| formula | space group | functional | result | experiment |
|---|---|---|---|---|
| pseudowollastonite (CaSiO3) | C2/c | r2SCAN+rVV10 | static dielectric constant 8.8 | CaSiO3 (wollastonite, P-1): static permittivity 6.6 (ceramic, at 1 MHz) |
| triclinic V5C2(132) | P-1 | r2SCAN | work function 3.43 eV | - |